First-principles data

formula, space group, functional, result
CaBi2O6, P42/mnm, DFT-r2SCAN, nearest neighbours (Bi–O) 2.12 Å; nearest neighbours (Ca–O) 2.25 Å
SrAlO(BO3), Pccn, DFT-r2SCAN, nearest neighbours (B–O) 1.36 Å; nearest neighbours (Al–O) 1.74 Å; nearest neighbours (Sr–O) 2.45 Å
silver palladium fluoride (Ag6PdF12), R-3, DFT-r2SCAN, nearest neighbours (Pd–F) 1.96 Å; nearest neighbours (Ag–F) 2.18 Å
barium niobium oxide (Ba4Nb3O10), I4/mmm, DFT-r2SCAN, nearest neighbours (Nb–O) 2.03 Å; nearest neighbours (Ba–O) 2.69 Å